Computed values

Compound; Space group; System; Functional; Remark; Result
CaPtSi; P2₁/c, no. 14; r²SCAN meta-GGA geometry, axes labelled c, a, b from longest to shortest; PBEsol + Boltzmann transport with a constant relaxation time; "the same calculation in r2SCAN missed its lab check on Hall coefficients for a constant mean free path; a component's sign depends on the scattering that is assumed"; ordinary weak-field Hall coefficient at 295 K (negative if electron-like) (averaged over directions) 6.96 ×10⁻¹⁰ m³/C
formation of the SiHFI⁺/H⁻ ion pair in electron collisions with free SiH₂FI molecules; -; -; CCSD(T)//ωB97X-D3(BJ); not checked against measurements; thermochemical threshold energy at 0 K 10.86 eV
amorphous InGaZnO₄ generated with a cooling rate of 3 K/ps; -; "O atom (bonded to 2 Ga and 1 Zn; 2.69 Å from the defect) at interstitial H (charge -1; as a hydroxyl; nearest metals Ga at 2.4 Å, Zn at 2.5 Å, Zn at 2.6 Å, In at 2.7 Å and In at 2.8 Å)"; DFT-r2SCAN; "not checked against measurements; a learned potential made the glass; metals trap two of the electrons, and in HSE06 such forms are almost never as stable as charge +1; includes a lasting rearrangement of the glass; without the cell's charged background, about 0.2 eV higher per unit of positive charge; with the core hole its sign may differ"; "initial-state O 1s binding-energy shift (relative to its element's mean in the defect-free film) 0.06 eV; initial-state O 1s binding-energy shift (relative to the same atom without the defect) -0.38 eV"
hydrogen-passivated silicon (001) surface with 2×1 periodicity; -; reaction Cl(g) + H* → HCl(g) (abstraction by a radical) at a surface Si atom, 2.36 nm² supercell; HSE06-D3(BJ)//r2SCAN+rVV10; "not checked against measurements; an electron probably moves on adsorption; other bonds change too; the surface has already gained unpaired spins"; adsorption energy before reaction (negative if bound) -1.79 eV
HfO₂; Pca2₁, no. 29; hydrogen–oxygen complex (Hᵢ–Oᵢ), lowest-energy structure taken separately for each charge; DFT-HSE06; not checked against measurements; "transition level above the valence band top at a hydrostatic volume change of -1.5% (+1/-1) 2.000 eV; transition level above the valence band top at a hydrostatic volume change of +1.5% (+1/-1) 1.981 eV; transition level above the valence band top at -2% biaxial strain in the (001) plane (+1/-1) 1.966 eV; transition level above the valence band top at +2% biaxial strain in the (001) plane (+1/-1) 1.954 eV; transition level above the valence band top at -1% strain under uniaxial stress along [100] (+1/-1) 1.975 eV; transition level above the valence band top at +1% strain under uniaxial stress along [100] (+1/-1) 1.996 eV"
BN(C(CH₃)(NCH₃))(CH₃) on Ir(111); -; -; rev-vdW-DF2; -; "net Bader charge on the adsorbate 0.47 e; work function change on adsorption (one adsorbate per 1.03 nm²) -1.95 eV; highest harmonic wavenumber of the adsorbate 3075 cm-1"
an O vacancy in amorphous Ga-Zn oxide (Ga:Zn = 1:1); -; mean over samples; r2SCAN + transition-state theory; "a learned potential made the glass; not checked against measurements"; activation energy of the defect's diffusivity (charge +2, 100 to 400 °C) 1.69 eV
low quartz (SiO₂); -; iridium interstitial, total magnetic moment 0 μB for q = +3 and 1 μB for q = +2, metastable configuration at q = +2; DFT-HSE06; "a lower electronic state was found; an unsure charge correction; such energies were too low in their lab check"; "vertical emission energy if radiative (electron capture at charge +3) 5.78 eV; vertical photoionization energy (hole release from charge +3) 2.04 eV"
Pca2₁ Hf₀.₅Zr₀.₅O₂ with 18.8% Tm on cation sites, compensated by vacancies on 4.69% of O sites; -; zero external stress, random alloy modelled by one Hf₁₃Zr₁₃Tm₆O₆₁ SQS; DFT-HSE06; the polar phase is strongly distorted; "mean static permittivity (at fixed strain) 24.1; static permittivity along the long axis a (at fixed strain) 20.8; static permittivity along b (at fixed strain) 24.1; static permittivity along the polar axis c (at fixed strain) 27.3"
bare Co(0001); -; "surface Co atom (bonded to 9 Co, and to O of the adsorbate; 0.2 Å above the adsorbate-free surface's top heavy atom) beside intact adsorbed EtOH, coverage 1.19 per nm²"; r2SCAN ΔSCF on r2SCAN+rVV10 geometries; about the mean of a spin-split line; "core-level Co 2p3/2 binding-energy shift (relative to the substrate's own line) -0.10 eV; initial-state part of the Co 2p3/2 shift (relative to the substrate's own line) -0.16 eV; final-state (screening) part of the Co 2p3/2 shift (relative to the substrate's own line) 0.06 eV"
gas-phase dissociative ionization e⁻ + Rh(allyl)(CO) → Rh(allyl) + CO⁺ + 2 e⁻; -; -; ωB97M-V//ωB97X-D3(BJ); not checked against measurements; thermochemical threshold energy at 0 K 16.02 eV
gaseous SiH3O⁺; -; singlet, rearranged, cation of: siloxy radical; ωB97X-D3(BJ); -; "zero-point energy 0.824 eV; lowest harmonic wavenumber 568 cm-1; highest harmonic wavenumber 3836 cm-1"